DFT results

Compound & Case & Theory & Remark & Vertical offset of P above the highest atoms of the clean substrate [Å] & Minimum P–Si interatomic distance [Å] & Minimum P–Mo interatomic distance [Å] & Bader charge on P [e] \\
\hline
subsurface interstitial P under the Si-terminated hexagonal MoSi2(10-11) surface & 1.4 P atoms/nm², most stable site 2.15 to 4.3 Å deep & rev-vdW-DF2 & metastable, as a structure with a displaced host atom lies over 1 eV lower & -4.53 & 2.16 & 2.49 & -1.90 \\